DFT results

Calculations on an O atom (bonded to 2 Ga and 1 Zn; 2.84 Å from the defect) at interstitial H (charge -1; as H on metal; nearest metals Ga at 1.7 Å, Ga at 2.0 Å, Zn at 2.9 Å, Ga at 2.9 Å and Ga at 3.4 Å) in amorphous InGaZnO4 of low density (5.53 g/cm³) with r2SCAN meta-GGA (remark: not checked against measurements; a learned potential made the glass; usually not the lowest form at this charge; includes a lasting rearrangement of the glass; without the cell's charged background, about 0.2 eV higher per unit of positive charge; with the core hole its sign may differ) yield an O 1s XPS binding energy shift (initial-state approximation) referenced to the mean of all O sites in the defect-free film of 0.07 eV and an initial-state contribution to the O 1s binding energy shift, referenced to the same atom with no defect present of -0.11 eV.